Simulation summary

Calculations on the (11-20) surface of wurtzite AlP (P63mc) (9.7 Å film) with revTPSS yield a valence band maximum below the vacuum level of 5.8 eV.

With r2SCAN, we obtain for a 2D sheet of GeSSe (No. 10) (3 monolayers) a valence band maximum below the vacuum level of 5.9 eV.

Calculations on a 2D sheet of Bi2Sb2S3Te3 (No. 12) (2 monolayers) with optB88-vdW yield a valence band maximum below the vacuum level of 5.6 eV.

With vdW-DF-cx, we obtain for a 2D sheet of CdI2-type HfS2 (3 monolayers) a valence band maximum below the vacuum level of 6.3 eV.

Calculations on a (110)-oriented ordered GaSe0.5S0.5 surface (No. 31) (10.4 Å slab) with r2SCAN yield a valence band maximum below the vacuum level of 5.8 eV.

Calculations on a (100)-oriented ordered Hf0.5Zr0.5O2 surface (No. 59) (7.2 Å slab) with HSE06@PBE yield a valence band maximum below the vacuum level of 7.2 eV.

Calculations on the (10-11) surface of SnGe2 (P-3m1) (10.3 Å film, hydrogen-capped) with PBEsol yield a valence band maximum below the vacuum level of 4.4 eV.

With LDA, we obtain for the (11-20) surface of Cd2SeTe (P3m1) (9.1 Å film) a valence band maximum below the vacuum level of 5.7 eV.

Calculations on a (10-10)-oriented ordered Sc0.5Al0.5N surface (No. 166) (5.3 Å slab) with PBEsol yield a valence band maximum below the vacuum level of 4.5 eV.

With PBE0@PBE, we obtain for a (100)-oriented GaPO4 surface (No. 82) (9.9 Å slab) a valence band maximum below the vacuum level of 10.3 eV.

With PBE, we obtain for a (010)-oriented La4S5O surface (No. 8) (4.3 Å slab) a valence band maximum below the vacuum level of 5.2 eV.

Calculations on a (010) slab of InGa2Sb3 (indium gallium antimonide) (No. 8) (6.7 Å slab) with PBE yield a valence band maximum below the vacuum level of 4.6 eV.

Calculations on a 2D sheet of SnGeSeTe (No. 26) (3 monolayers) with r2SCAN (remark: doubtful) yield a valence band maximum below the vacuum level of 4.3 eV.

Calculations on a (11-20)-oriented InAlSbBi surface (No. 160) (9.2 Å slab) with HSE06 yield a valence band maximum below the vacuum level of 4.8 eV.

With PBE+D3, we obtain for a (111)-oriented vacancy-ordered double perovskite Cs2SnBr6 surface (12.5 Å slab) a valence band maximum below the vacuum level of 6.2 eV.

With PBE, we obtain for a (010) slab of Hg2ZnTe3 (mercury zinc telluride) (No. 44) (13.8 Å slab) a valence band maximum below the vacuum level of 5.0 eV.

Calculations on a 2D sheet of MoSSe (No. 186) (3 monolayers) with LDA (remark: doubtful) yield a valence band maximum below the vacuum level of 4.1 eV.

Calculations on the (100) surface of BaZrO3 (I4/mcm) (6.0 Å film) with r2SCAN+D3(BJ)-ATM yield a valence band maximum below the vacuum level of 4.9 eV.

With HSE06@PBE, we obtain for a (001)-oriented beta-TaNO surface (5.1 Å slab) a valence band maximum below the vacuum level of 7.1 eV.

With PBEsol+D3(BJ), we obtain for a (110)-oriented zinc-blende CdTe surface (7.0 Å slab) a valence band maximum below the vacuum level of 5.3 eV. When it is measured, the ionisation energy is 5.78 eV ((110) face, photothreshold).

With SCAN, we obtain for a (110)-oriented cubic AlSb surface (4.4 Å slab) a valence band maximum below the vacuum level of 5.3 eV. As measured, it has an ionisation energy of 5.22 eV (single crystal, (110) face, 2e+17 carriers per cm³, 300 K, p-type, photoemission threshold).

Calculations on a 2D sheet of CrOCl (No. 59) (1 layer thick) with rVV10 yield a valence band maximum below the vacuum level of 5.9 eV.

With PBE, we obtain for a (11-20)-oriented ilmenite KSbO3 surface (5.4 Å slab) a valence band maximum below the vacuum level of 5.9 eV.

Calculations on a sheet of Sb2SeS2 with PBE yield a valence band maximum below the vacuum level of 5.9 eV.

Calculations on a (11-20)-oriented ZnSiN2 surface (No. 156) (6.1 Å slab) with PBEsol yield a valence band maximum below the vacuum level of 5.4 eV.

Calculations on the (100) surface of NaZnP (P4/nmm) (6.0 Å film) with HSEsol yield a valence band maximum below the vacuum level of 4.3 eV.

Calculations on a 2D sheet of WMoS2Se2 (No. 8) (2 monolayers) with LDA (remark: doubtful) yield a valence band maximum below the vacuum level of 5.4 eV.

Calculations on a (110)-oriented ZrGeTe4 surface (No. 36) (11.5 Å slab) with r2SCAN yield a valence band maximum below the vacuum level of 4.9 eV.

Calculations on a (010) film of Y3Sc2InN6 (about 7 Å thick ({110} on the underlying tetragonal axes)) with PBE yield a valence band maximum below the vacuum level of 3.3 eV.

With LDA, we obtain for a sheet of Zr2Se3S (Cm) (2 layers) a valence band maximum below the vacuum level of 5.7 eV.

With PBE, we obtain for a (110)-oriented zinc-blende CdS surface (No. 216) (4.2 Å slab) a valence band maximum below the vacuum level of 6.0 eV. When CdS (phase not stated) is measured, the ionisation energy is 6.7 eV (single crystal, (110) face, 1x1 surface).

With PBE, we obtain for a (110)-oriented zinc-blende InP surface (No. 216) (8.3 Å slab) a valence band maximum below the vacuum level of 5.2 eV. In experiments on it, the ionisation energy is 5.69 eV (zincblende, (110) face, 300 K, photoemission).